DFT results

Task: estimate the VASP (PBEsol with hybrid band edges) result for 4H-SiC grown at T = 1600 °C with anion share 1 and doped with Al to 10^18 cm^-3 (remark: in holes, at the solubility limit).
Answer: log10 of the doping limit in cm⁻³ 17.01

Task: estimate the VASP (PBEsol with hybrid band edges) result for 10^18.68 cm⁻³ Na-doped SnSe from growth at 340 °C and anion share 1 (remark: in holes, at the solubility limit).
Answer: log10 of the doping limit in cm⁻³ 19.58

Q: What does VASP (PBEsol with hybrid band edges) give for Ge, doped with 10^19.7 cm⁻³ Ga, grown at 600 °C (remark: in holes, at the solubility limit)?
A: The log10 of the doping limit in cm⁻³ is 20.39.

Task: estimate the DFT code (r2SCAN) result for BP, doped with 10^19 cm⁻³ Be, grown at 1100 °C with anion share 0 (remark: in holes, at the solubility limit).
Answer: log10 of the doping limit in cm⁻³ 19.37

Q: What does our DFT code (r2SCAN) give for 10^17.2 cm⁻³ P-doped CdTe from growth at 1000 °C and anion share 0.2 (remark: in holes, at the solubility limit)?
A: The log10 of the doping limit in cm⁻³ is 19.91.

Task: estimate the VASP (PBEsol with hybrid band edges) result for CuGaSe2 doped to 10^19 cm⁻³ with beryllium and prepared at a growth temperature of 850 °C, a copper share of 1 and an anion share of 1 (remark: in holes, at the solubility limit).
Answer: log10 of the doping limit in cm⁻³ 18.20

Task: estimate the DFT code (r2SCAN) result for 10^19.6 cm⁻³ Na-doped SnO from growth at 545 °C and anion share 1 (remark: in holes, at the solubility limit).
Answer: log10 of the doping limit in cm⁻³ 19.89

Q: What does VASP (PBEsol with hybrid band edges) give for WS2, doped with 10^19.2 cm⁻³ Nb, grown at 1100 °C with anion share 0.8 (remark: in holes, at the solubility limit)?
A: The log10 of the doping limit in cm⁻³ is 20.50.

Q: What does HSE (33% exact exchange) defect energies in mass action give for GaP–26% GaAs solid solution with 10^17.18 cm⁻³ Be doping, grown at 900 °C (anion share 0.15) (remark: in holes, at the solubility limit)?
A: The log10 of the doping limit in cm⁻³ is 18.97.

Task: estimate the VASP (PBEsol) result for 10^18.75 cm⁻³ Tl-doped SnS from growth at 300 °C and anion share 1 (remark: in holes, at the solubility limit).
Answer: log10 of the doping limit in cm⁻³ 20.30

Task: estimate the DFT code (r2SCAN) result for 10^19 cm⁻³ Nb-doped MoS2 from growth at 475 °C and anion share 0.1 (remark: in holes, at the solubility limit).
Answer: log10 of the doping limit in cm⁻³ 19.19

Q: What does VASP (PBEsol) give for Si with 39% Ge, doped with 10^19.33 cm⁻³ Ga, grown at 450 °C (remark: in holes, at the solubility limit)?
A: The log10 of the doping limit in cm⁻³ is 19.74.